DFT results

Formula & Case & Functional & Remark & Result \\
\hline
the reaction Ru(EtCp)2* → Ru(cyclo[C(CHCH3)CHCHCHCH])(EtCp)* + H* on Ru(0001) precovered with 5.0 H per nm² & 1.59 nm² cell & r2SCAN+rVV10//rev-vdW-DF2 & the same calculation in rev-vdW-DF2 missed its lab check on clean surfaces' barriers; the search may have missed a lower arrangement of the layer & E$_{TS}$ − E$_{IS}$, with the adsorbed reactant as initial state 0.46 eV; change in transition-state energy from the clean surface, with both energies relative to the gas 0.12 eV \\
loss of one F atom from adsorbed POF$_{3}$ to the Rh(211) surface, leaving PF$_{2}$O* and F* & - & RPBE//rev-vdW-DF2 & - & E$_{TS}$ − E$_{IS}$, with the adsorbed reactant as initial state 0.45 eV; energy of the activated complex relative to the reactant in the gas phase 0.50 eV \\
the reaction CCHCHCHCCC* → CCCHCHCCC* + H* on Mo(110) & - & RPBE//rev-vdW-DF2 & the barrier may be far too high, as the path may not begin at the reactant's lowest pose & E$_{TS}$ − E$_{IS}$, with the adsorbed reactant as initial state 0.61 eV \\
loss of one H atom from adsorbed CCH$_{2}$CH$_{2}$C to the Ir(111) surface, leaving CCH$_{2}$CHC* and H* & - & optB88-vdW//rev-vdW-DF2 & the same calculation in rev-vdW-DF2 missed its lab check & E$_{TS}$ − E$_{IS}$, with the adsorbed reactant as initial state 1.08 eV \\
bond scission in CHCHCHCH* yielding CHCHCCH* + H* on hexagonal MoSi$_{2}$(10$\bar{1}$1) terminated by Si atoms & - & RPBE//rev-vdW-DF2 & - & E$_{TS}$ − E$_{IS}$, with the adsorbed reactant as initial state 0.85 eV \\
the reaction CH3CH2CH2CH2* → CH3CH2CH2CH* + H* on Si-terminated NbSi2(10-12) & - & r2SCAN+rVV10//rev-vdW-DF2 & the same calculation in rev-vdW-DF2 missed its lab check; the barrier may be too low, as DFT didn't follow the whole path & E$_{TS}$ − E$_{IS}$, with the adsorbed reactant as initial state 0.93 eV \\